Relaxed structures from a DFT study of the reaction HCOOH* → HCO* + OH* on Ru(10-15) precovered with 8.9 CO per nm²

They can include metastable forms and reference structures, such as a clean host or a free molecule. Learned potentials proposed many of the starting structures, and made any amorphous part.

A slab (C12O12Ru80), relaxed in rev-vdW-DF2 with the first 40 atoms held:
104
Lattice="12.5651 0 0 -1.1695 10.7792 0 0 0 22.5" pbc="T T F"
Ru 6.883 0.747 6
Ru 6.591 3.442 6
Ru 6.299 6.136 6
Ru 6.006 8.831 6
Ru 0.308 0.034 6.134
Ru 0.016 2.728 6.134
Ru -0.276 5.423 6.134
Ru -0.569 8.118 6.134
Ru 4.544 1.856 6.804
Ru 4.252 4.551 6.804
Ru 3.96 7.246 6.804
Ru 3.667 9.941 6.804
Ru 10.535 1.143 6.937
Ru 10.242 3.838 6.937
Ru 9.95 6.533 6.937
Ru 9.657 9.227 6.937
Ru 2.498 0.271 7.607
Ru 2.205 2.966 7.607
Ru 1.913 5.661 7.607
Ru 1.621 8.355 7.607
Ru 8.196 2.252 7.741
Ru 7.903 4.947 7.741
Ru 7.611 7.642 7.741
Ru 7.318 10.337 7.741
Ru 0.159 1.381 8.411
Ru -0.134 4.075 8.411
Ru -0.426 6.77 8.411
Ru -0.718 9.465 8.411
Ru 6.149 0.667 8.544
Ru 5.857 3.362 8.544
Ru 5.564 6.057 8.544
Ru 5.272 8.752 8.544
Ru 10.385 2.49 9.214
Ru 10.092 5.185 9.214
Ru 9.8 7.88 9.214
Ru 9.508 10.574 9.214
Ru 3.81 1.777 9.348
Ru 3.518 4.471 9.348
Ru 3.225 7.166 9.348
Ru 2.933 9.861 9.348
Ru 8.339 0.898 9.993
Ru 8.033 3.598 9.992
Ru 7.75 6.298 9.99
Ru 7.466 8.988 10.002
Ru 1.757 0.183 10.11
Ru 1.468 2.888 10.125
Ru 1.168 5.583 10.136
Ru 0.886 8.275 10.122
Ru 5.997 2.015 10.785
Ru 5.702 4.7 10.78
Ru 5.406 7.412 10.762
Ru 5.121 10.086 10.767
Ru 11.981 1.3 10.916
Ru 11.704 4.002 10.918
Ru 11.397 6.682 10.917
Ru 11.086 9.387 10.945
Ru 3.926 0.424 11.579
Ru 3.632 3.115 11.643
Ru 3.313 5.806 11.577
Ru 3.048 8.504 11.634
Ru 9.643 2.398 11.672
Ru 9.344 5.103 11.679
Ru 9.04 7.783 11.715
Ru 8.753 10.488 11.707
Ru 1.011 6.929 12.326
Ru 1.622 1.522 12.41
Ru 1.309 4.245 12.402
Ru 0.703 9.587 12.449
Ru 7.604 0.797 12.535
Ru 7.329 3.52 12.511
Ru 6.989 6.23 12.529
Ru 6.725 8.9 12.456
Ru 11.254 7.975 13.114
Ru 11.483 5.359 13.157
Ru 10.927 10.681 13.184
Ru 5.282 1.953 13.341
Ru 11.774 2.641 13.26
Ru 4.951 4.588 13.318
Ru 4.658 7.348 13.313
Ru 4.411 9.983 13.33
C 9.902 3.777 13.372
O 8.918 3.7 14.156
C 8.214 0.746 14.343
C 2.065 1.658 14.264
C 0.302 4.214 14.274
C 7.581 6.365 14.341
C 1.147 9.319 14.285
C 10.19 9.46 14.495
C 4.23 5.902 14.724
C 5.186 0.55 14.838
C 5.685 3.369 14.807
C 5.054 8.693 14.818
C 11.549 1.715 14.926
O 8.539 0.707 15.447
O 2.28 1.735 15.394
O 0.69 4.392 15.383
O 7.923 6.432 15.437
O 9.622 9.066 15.438
O 1.389 9.165 15.405
O 3.727 5.852 15.781
O 6.09 3.429 15.905
O 5.44 8.71 15.925
O 4.935 0.517 15.982
O 11.414 1.44 16.043
